Simulation summary

When a substrate-free Hf$_{0.5}$Zr$_{0.5}$O$_2$ film 5 cation layers thick, cut parallel to the (101) plane of the tetragonal P42/nmc crystal (indexed with a = 3.6 Å, b = 3.6 Å, c = 5.2 Å, Hf and Zr on alternating planes, each surface with 1 added O in peroxide form per 45 Å²) is calculated with one-shot HSE06 on r2SCAN+rVV10 orbitals and geometries (remark: not checked against measurements; the bare film is only metastable), the energy to add oxygen from O$_2$ to the adsorbate-free film as peroxide, per added atom (negative if downhill) is 0.010 eV and the ionization energy shift with respect to the bare film (referenced to the bulk band edge, average of both faces) is 0.61 eV.
We ran PBEsol on r2SCAN+rVV10 geometries on a free-standing (101) slab of polar orthorhombic (Pca21) ZrO$_2$ with 4 cation layers (polar axis [001], coverage of 3 H$_2$O per 37 Å² on each face, with 1 H⁺ per 37 Å² shifted from the positive face to the negative face) (remark: not checked against measurements; the bare film is only metastable) and found that its energy change per cell on H$_2$O uptake, relative to the bare film (negative if favourable) is -8.371 eV.
When a self-supporting (011)-cut sheet of orthorhombic HfO$_2$ (polar space group Pmn2_1, No. 31) made up of 5 layers of cations (3.4 × 5.1 × 3.8 Å indexing cell, 1 HF adsorbed per 43 Å² cell on both top and bottom faces, faces labelled by as-cut polarization) is calculated with LDA on r2SCAN+rVV10 geometries (remark: not checked against measurements; the film left that phase as it relaxed, and what it became depends on the search; rough, as the bare film leaves this phase), the ΔE$_{ads}$ per HF vs. the bare slab (exothermic if negative) is -2.369 eV.